Computed values

| Formula | Symmetry | Case | Theory | Remark | Surface energy [J/m²] |
|---|---|---|---|---|---|
| LiAuH2 | No. 166 | (11-20) facet, film 7.8 angstroms in thickness | rev-vdW-DF2 | doubtful: it includes the strain energy of another functional's geometry | 0.49 |